First-principles data

At the r²SCAN level, an isolated 0.22 nm thick (100) slab of CoSi in P2_13, cubic (slab of 4 atomic layers ending in Co/Si on each side, both truncated 0.87 Å above the next Co/Si plane, 300 K, current flow along the in-plane <100> axis of lower conductance) (remark: not checked against measurements; the relaxation wasn't fully converged; magnetic here, unlike the bulk, perhaps spuriously; functionals differ widely on its moments) shows a ballistic conductance per width (Fermi level shifted by -0.2 eV) of 3.01 G₀/nm, a ballistic conductance per width (Fermi level shifted by -0.1 eV) of 3.54 G₀/nm, a ballistic conductance per width (Fermi level shifted by +0.1 eV) of 4.29 G₀/nm and a ballistic conductance per width (Fermi level shifted by +0.2 eV) of 4.32 G₀/nm.
At the HSE06-D3//r2SCAN+rVV10 level, O3 on clean GaAs(110) (adsorbed as the whole molecule, 0.74 per square nanometre) (remark: the same calculation in r2SCAN+rVV10 missed its lab check; at best metastable, as a reacted form is lower in r2SCAN+rVV10; a bond of the surface opens) shows an adsorption energy (negative if bound) of -2.15 eV.